Simulation summary

Task: estimate the DFT (PBEsol) result for a neutral W vacancy in NbWMo6 in P4/mmm (32-atom cell, from the pure elements).
Answer: defect formation enthalpy ΔH<sub>f</sub> 3.68 eV